{"formula": "NaAuICl", "sg": "R3m", "xc": "optPBE-vdW", "atomic volume [Å³ per atom]": 34.4}
{"formula": "GaSb", "case": "biaxially strained by +1% in the (001) plane", "xc": "optB86b-vdW", "calculated band gap E_g [eV]": 0.00, "experimental value": "unstrained GaSb (zincblende, F-43m): band gap = 0.67 eV (300 K)"}
{"formula": "InAl3Se4", "sg": "P63mc", "case": "at 3 GPa", "xc": "r2SCAN+D3(BJ)", "volumetric change [%]": -7.611}
{"formula": "Hg3MoN4", "sg": "Pmn21, #31", "xc": "GGA-PBEsol", "m_e* [m_e]": 1.20}
{"formula": "La2PdPt", "sg": "Amm2, #38", "case": "lattice fixed to that of La2PdCu", "xc": "r²SCAN", "bulk resistivity at room temperature [micro-ohm cm]": 21.1}
{"formula": "H3BOF4", "sg": "P-1", "case": "at 3 GPa", "xc": "rVV10", "lowest q = 0 optical phonon frequency ν_opt (minus sign if imaginary) [cm-1]": 95.50}
{"formula": "Ta5Pt", "sg": "P2/m", "xc": "r²SCAN", "electronic density of states near the Fermi level (within about 0.4 eV) [states/eV per atom]": 0.787}
{"formula": "Na3MnH6", "sg": "R-3", "case": "-2.4% biaxial strain in the (11-20) plane", "xc": "AM05", "net spin moment [μ_B/atom]": 0.20}
{"formula": "SrMo2Ge2C", "sg": "P4/mmm, #123", "xc": "vdW-DF-cx", "electronic density of states near the Fermi level (within about 0.4 eV) [states/eV per atom]": 0.501}
{"formula": "Cd3HgS3Te", "sg": "R3m", "xc": "LC-ωPBE", "calculated direct gap E_g,dir [eV]": 5.889, "VRH shear modulus G [GPa]": 18.98, "Young's modulus E in the Hill approximation [GPa]": 51.85, "elastic modulus C11 [GPa]": 95.21, "elastic modulus C12 [GPa]": 51.94, "elastic modulus C13 [GPa]": 46.14}
{"formula": "LaY2C3O9F3", "sg": "Amm2", "xc": "DFT-LDA", "remark": "doubtful", "reciprocal of the direction-averaged inverse hole effective mass [m_e]": 2.174}
{"formula": "BaPt2As", "sg": "I-42d, #122", "case": "under uniaxial strain of -2% in the [110] direction", "xc": "r2SCAN+SOC", "calculated band gap E_g [eV]": 0.00}